DFT results

NH₂ on CO-precovered Ir(111) (7.8 CO/nm²), surface cell area 1.03 nm² / r2SCAN+rVV10//rev-vdW-DF2 (remark: the same calculation in rev-vdW-DF2 missed its lab check on clean surfaces; the layer rearranges into a higher form than its reference, and a lower one may exist) / formation energy (against NH3(g) and H2(g)): -0.27 eV / change in adsorption energy from the clean surface (positive if weaker): 0.34 eV
reaction of 1,3-cyclohexadiene (chd*) to cyclo[CH₂CHCHCHCHCH]* + H* on F-covered Rh(111) with 9.9 F per nm², 1.01 nm² cell, chd: 1,3-cyclohexadiene / rev-vdW-DF2 (remark: this method missed its lab check on clean surfaces' barriers; the clean surface's value is doubtful) / energy of the transition state less that on the clean surface, both relative to the gas: -0.42 eV
α-Al₂O₃, nearest-neighbor Y_Al–Zr_Al pair, charge -1, spin 1, about C1 symmetry, nucleus: Al with 6 O at 1.74 to 2.04 Å, 3.31 Å from the atom with the most spin / r2SCAN on HSE06 geometries (remark: the isotropic part lacks core polarization) / isotropic ²⁷Al hyperfine coupling a: 14.3 MHz / axial ²⁷Al hyperfine coupling b (A∥ = a + 2b): 0.80 MHz
zinc-blende SiC (3C, F-43m) with 3.12% V substitution on the C sublattice (1.5×10²¹ dopants/cm³), ordered doping, neutral 3m-symmetry centers, lattice parameters constrained to undoped r2SCAN values, excluding spin-orbit coupling / HSE06 on r2SCAN geometries (remark: not checked against measurements; the valence band edge is ill-defined) / calculated mean energy of the second-lowest minority-spin V d level in the gap (above the valence band edge): 1.03 eV / calculated bottom of the second-lowest minority-spin V d level in the gap (above the valence band edge): 1.01 eV / calculated top of the second-lowest minority-spin V d level in the gap (above the valence band edge): 1.05 eV / filling of the second-lowest minority-spin V d level in the gap: 100 % / share on V of the second-lowest minority-spin V d level in the gap: 40 %
amorphous SiO₂ slab bearing 4.1 OH per square nanometer of surface, band of the twist of CH2 bonded to two C (mixed with the C-C stretch of CH2 bonded to C and N; rock of CH2 bonded to C and N; the lower in wavenumber of 2 such; one mode per cell) at the reacting site after the step O-H* + SiMe3(NC4H8) → O-SiMe2(NC4H8)* + CH4, cell area 1.5 nm² / r2SCAN+rVV10 (remark: such values missed their lab check in r2SCAN+rVV10; one small patch, and a learned potential made the glass; the product may have lower forms) / harmonic wavenumber: 920 cm-1
3C-SiC (F-43m), Co on Si's site, 3C polytype, charge -1, spin 2, about D2d symmetry, nucleus: C with 3 Si at 1.85 Å and 1 Co at 1.99 Å, 1.99 Å from the atom with the most spin, mean of 4 alike / DD-PBE0 on HSE06 geometries / isotropic ¹³C hyperfine coupling a: 7.71 MHz / axial ¹³C hyperfine coupling b (A∥ = a + 2b): 4.11 MHz / net spin on the atom (in its Voronoi cell): 0.191 electrons
gas-phase protolysis Pt(CH3)3Cp + N2H4 → Pt(NH2NH)(CH3)2Cp + CH4 / transition-state theory with Eckart tunneling on ωB97M-V//ωB97X-D3(BJ) (remark: this method missed its lab check on rates) / log10 of the rate constant in cm³ molecule⁻¹ s⁻¹ (100 °C, high-pressure limit): -39.7 / log10 of the rate constant in cm³ molecule⁻¹ s⁻¹ (200 °C, high-pressure limit): -34.7 / log10 of the rate constant in cm³ molecule⁻¹ s⁻¹ (300 °C, high-pressure limit): -31.3 / log10 of the rate constant in cm³ molecule⁻¹ s⁻¹ (400 °C, high-pressure limit): -28.8
amorphous ZnSnO3, reaction Sn-O + H2O → Sn-OH + H-O of one molecule with one Sn-O bond, at one 2.03 Å bond picked as typical, with the attacked Sn bonded to 6 O, and the leaving O to 1 Zn and 2 Sn at angles of 106° and 128° to the bond, in the product / r2SCAN+rVV10 (remark: a learned potential made the glass; other bonds change too; the molecule falls apart with no barrier; the attacked bond doesn't fully break) / distance from the attacked Sn to the leaving O: 2.20 Å / distance from the attacked Sn to the molecule's O: 2.29 Å / distance from the molecule's O to the transferred H: 2.28 Å / distance from the leaving O to the transferred H: 1.02 Å
aqueous etch step in which water breaks the Si-H bond of SiH₂(SiH₃)-H (cluster model for silicon) with the aid of H₃PO₄, 3 additional explicit water molecules, 1 M etchant, direct pathway without adduct formation / r2SCAN-D4/SMD//B3LYP-D4 (remark: this method missed its lab check; the change with temperature is unreliable) / log10 of the Eyring rate per bond in s⁻¹ (80 °C, 1 mol/L of etchant): -6.2 / log10 of the Eyring rate per bond in s⁻¹ (160 °C, 1 mol/L of etchant): -4.4
wurtzite AlN (P63mc), Cr on Al's site, charge -1, spin 2, about C3v symmetry, nucleus: Al with 4 N at 1.85 to 1.91 Å, 3.08 Å from the atom with the most spin, mean of 3 alike / HSE06 (remark: the isotropic part lacks core polarization) / isotropic ²⁷Al hyperfine coupling a: 2.22 MHz / axial ²⁷Al hyperfine coupling b (A∥ = a + 2b): 0.67 MHz
fourth transition state in the aqueous cleavage of the Ge-N bond of GeF3-NH2 (a cluster model of the oxidised surface of a nitride of Ge) by HF2⁻, 3 further explicit waters, etchant at 1 mol/L, associative path; at this point: Ge-F forms and H transfer / B3LYP-D4/C-PCM / Ge-N distance (bond to the leaving group): 2.001 Å / magnitude of the imaginary frequency: 80 cm-1 / Ge-F distance (forming bond): 2.829 Å / angle between the forming bond and the bond to the leaving group: 69 degrees
TaN (Fm3̄m), unsupported (110) film with a thickness of 0.47 nm, made, number of atomic layers: 3, T: 300 K, transport axis: [001] / PBEsol on rescaled r2SCAN geometries (remark: not checked against measurements; functionals differ widely on its moments) / ballistic conductance per width (Fermi level shifted by -0.2 eV): 5.53 G₀/nm / ballistic conductance per width (Fermi level shifted by -0.1 eV): 5.74 G₀/nm / ballistic conductance per width (Fermi level shifted by +0.1 eV): 6.12 G₀/nm / ballistic conductance per width (Fermi level shifted by +0.2 eV): 5.64 G₀/nm
AlTi₂C (P6₃/mmc), diffusion of interstitial fluorine, transition state (highest barrier) for (001) in-plane diffusion, F surrounded by 1 Al and 1 Ti, host Al off its lattice positions / r2SCAN / shortest F-Al distance: 1.78 Å / shortest F-Ti distance: 1.97 Å / distance of F from the nearest ideal Al site (a vacated one): 1.05 Å / length of F's hop: 1.95 Å
α-AlF3(01-12) with one added AlF3 unit, reaction Al* + 3 F* + H2O(g) → AlF2(OH)(g) + HF(g) at the added Al atom (originally bonded to 5 F), 1.92 nm² cell / RPBE//r2SCAN+rVV10 (remark: r2SCAN+rVV10 missed its lab check on which materials etch) / overall reaction energy per atom removed: 2.27 eV
Al₂O₃/GaN(0001), Ga atom (bonded to 1 H at 1.65 Å and 3 N at 1.93 to 1.95 Å; bonded to the added H; 0.9 Å into the GaN from the interface at the Ga face (0001) of GaN) at an O vacancy with added H (charge +1; 0.7 Å into the amorphous Al2O3 from the interface at the Ga face (0001) of GaN) in a stack / HSE06 ΔSCF (remark: atoms' shifts narrowly missed their lab check; one small model of the interface; the glass has partly ordered) / core-level Ga 2p binding-energy shift (relative to the same atom without the defect): 0.41 eV
amorphous In-Ga-Zn-O (In:Ga:Zn = 1:1:2), Zn atom (bonded to 4 O; 3.83 Å from the defect) at an O vacancy holding one H (charge +1; as H on metal; the missing O was bonded to 1 In and 2 Zn; nearest metals Zn at 1.9 Å, Zn at 1.9 Å, In at 2.8 Å, Ga at 3.2 Å and Ga at 3.4 Å) / HSE06 on r2SCAN geometries (remark: such values missed their lab check; a learned potential made the glass) / quadrupole coupling C_Q of ⁶⁷Zn: 48.5 MHz
clean (110)-oriented GaAs surface, intact adsorbed hexafluoroacetylacetone (enol), at a coverage of 0.74/nm² / r2SCAN on r2SCAN+rVV10 geometries / shift of the vacuum level by the adsorbate (relative to the adsorbate-free surface): 0.54 eV
Cu (Fm3̄m), random distribution of Ru on the Cu sublattice, concentration of 5.8 per 100 host sites / PBEsol / shortest distance from Ru to the nearest Ru: 2.39 Å / shortest distance from Ru to the nearest Cu: 2.52 Å / shortest distance from Cu to the nearest Cu: 2.47 Å
InGaZnO₄ in the amorphous state, Ga atom (bonded to 5 O; 3.16 Å from the defect) at an O vacancy with one H 2.3 Å away (charge -1; as H on metal; the missing O was bonded to 3 In and 1 Ga; the metals nearest to the vacant site are In at 1.9 Å, In at 1.9 Å, Ga at 2.1 Å, In at 2.6 Å and Ga at 3.6 Å) / LAK on r2SCAN geometries (remark: such values missed their lab check; a learned potential made the glass; it may ionize in a larger cell; metals trap two of the electrons, and in HSE06 such forms are almost never as stable as charge +1) / quadrupole coupling C_Q of ⁷¹Ga: -21.9 MHz
(100) germanium with a 2×1 dimer reconstruction and every dimer atom singly H-terminated, etch step (*Ge)2(*GeH)Ge• + Br2(g) → (*Ge)2(*GeH)GeBr + Br(g) (the dangling bond taking Br from Br2), 1.28 nm² surface cell / r2SCAN+rVV10 (remark: its k-points omit Γ, so the gap may be too wide) / calculated gap of the thin slab with its surface states (before the step): 0.75 eV
ZrO₂ (P4₂/nmc), tetragonal structure, [110] uniaxial tensile stress, remaining stresses relaxed to zero / r2SCAN (remark: not checked against measurements; in r2SCAN an instability sets in before the peak) / engineering tensile strain at the peak stress: 47.5 %
bond scission of adsorbed AlHCl₂ that gives AlHCl* and Cl* on cobalt (0001) / optB88-vdW//rev-vdW-DF2 (remark: the same calculation in rev-vdW-DF2 missed its lab check; a bond is so stretched that an adsorbate may be little more than its pieces; the saddle has no imaginary mode on a rigid slab) / activation barrier from the adsorbed reactant: 0.02 eV
baddeleyite-type HfO₂, nearest-neighbor C_O–La_Hf pair, ground-state configuration in each charge state / HSE06 (remark: the supercell may bias an open shell's anisotropy; not checked against measurements) / lowest principal value of the elastic dipole (positive if it expands the crystal) (charge -2, Fermi level at the valence band top): 21.0 eV / middle principal value of the elastic dipole (positive if it expands the crystal) (charge -2, Fermi level at the valence band top): 27.4 eV / highest principal value of the elastic dipole (positive if it expands the crystal) (charge -2, Fermi level at the valence band top): 35.0 eV
diamond (C), Nᵢ, total spin moment of 0 μB in the +1 charge state and 1 μB in the 0 charge state / DD-r2SCAN / mass-weighted displacement ΔQ between the charge states (+1/0): 0.36 amu^½ Å / largest displacement of an atom between the charge states (+1/0): 0.03 Å